We ran DFT (r2SCAN) on HfTaN2 in P63/mmc and found that its elastic shear modulus is 149 GPa and its modulus of elasticity in tension is 385 GPa.